{"compound": "wurtzite GaN", "space_group": "P6₃mc", "system": "defect pair of scandium at the gallium position and scandium at the gallium position, charge 0, atom: Sc with 4 N at 2.05 to 2.07 Å, part of the defect", "method": "r2SCAN ΔSCF", "remark": "such values missed their lab check, which had only other elements", "Sc 2p core-level shift with respect to Sc_Ga in the 0 charge state [eV]": -0.04, "initial-state component of the Sc 2p XPS chemical shift, referenced to scandium substituting for gallium in the 0 charge state [eV]": -0.03, "final-state contribution to the Sc 2p core-level shift relative to Sc on the Ga site in charge state 0 [eV]": -0.01}